PBEsol predicts that Ca2SiF8 [#12] has an elastic Debye temperature of 411.2 K.
DD-r2SCANH gives K5CuO2Te [P4/mmm] a theoretical band gap of 3.73 eV.
mBEEF gives MoVC [#122] (on the lattice of TiVC) a density of states within about 0.4 eV of the Fermi level of 0.715 states/eV per atom.
PBEsol predicts that Ga2Al5As5Bi2 [#160] has a lowest optical phonon at the zone centre (negative if imaginary) of 23.55 cm⁻¹.
PBEsol gives MgCdPbZnSe4 [#82] (+2% uniaxial strain along [110]) (remark: without LO-TO splitting) a top optical phonon of 267 cm-1.
PBEsol gives Cs2BiOF5 [#107] an energy of formation of -2.19 eV/atom.
PBEsol gives LaAsS2 [#8] a lowest optical phonon at the zone centre (negative if imaginary) of 48.37 cm⁻¹.
rVV10 predicts that HfTiNbGe [#99] (on the lattice of HfTiNbSn) has a density of states within about 0.2 eV of the Fermi level of 0.844 states/eV per atom and a mean Fermi velocity of 3.023 10⁵ m/s.
DD-r2SCANH gives 27R-SiC a theoretical band gap of 3.29 eV. When SiC (α, P63mc) is measured, the band gap is 3.02 eV (indirect).
PET-OMAD-S (machine-learned potential) predicts that MgZnO2 [#59] has a mean lattice thermal conductivity at 300 K of 10.02 W/(m K) and a mean lattice thermal conductivity at 300 K with a single isotope of each element of 10.17 W/(m K).
HSE06 predicts that Y2ZnNi3 [R-3m] has a volume of 16.2 Å³/atom.
PET-MAD-S 1.6 (machine-learned potential) gives PbSiN2 [#122] a volume of 13.4 Å³/atom.
PBEsol gives Zr6BSi2 [#189] (on the lattice of Ti6BSi2) a density of states within about 0.2 eV of the Fermi level of 0.825 states/eV per atom.
PBEsol gives V4ZnC2P [P-6m2] an energy of formation of -0.62 eV/atom.
r2SCAN+D3(BJ) gives BaSr2W2O9 [#160] a mean electron mass of 0.89 m_e.
r2SCAN+rVV10 gives Sc2SeTe2 [R-3m] (+0.75% shear strain between [1-100] and [11-20]) a lowest optical phonon at the zone centre (negative if imaginary) of 54.15 cm⁻¹.
PBEsol predicts that V4NiGaC2 [#187] has an elastic constant C33 of 361.8 GPa, an elastic constant C44 of 111.6 GPa, a Poisson's ratio (Hill average) of 0.266, a longitudinal speed of sound in a polycrystal of 7.417 km/s, a transverse speed of sound in a polycrystal of 4.189 km/s and an elastic Debye temperature of 622.1 K.
PBEsol gives HfTaMo2C4 [#65] a density of states within about 0.2 eV of the Fermi level of 0.415 states/eV per atom, a shear modulus (Hill average) of 204.1 GPa, a Young's modulus (Hill average) of 505.9 GPa, a Poisson's ratio (Hill average) of 0.239, a longitudinal speed of sound in a polycrystal of 7.193 km/s and a transverse speed of sound in a polycrystal of 4.210 km/s.
mTASK gives MgYIr2Ge2 [#164] a density of states within about 0.2 eV of the Fermi level of 0.353 states/eV per atom.
PBEsol predicts that Bi2Ti4O11 [#12] (+1% uniaxial strain along [010], other dimensions held) has a lowest optical phonon at the zone centre (negative if imaginary) of -43.38 cm⁻¹.
r2SCAN predicts that ZnLa3O [#221] (on the lattice of MgLa3O) (remark: doubtful) has a density of states within about 0.2 eV of the Fermi level of 0.655 states/eV per atom.
PET-OMat-S (machine-learned potential) predicts that Zr2AuGa [#139] (remark: without LO-TO splitting) has a top optical phonon of 206 cm-1.
HSE12s+SOC gives VW [R-3m] (4 + 4 superlattice) a density of states within about 0.4 eV of the Fermi level of 0.713 states/eV per atom.
GAM predicts that Ti2Au2CuZnAl2 [#115] has an energy of formation of -0.14 eV/atom.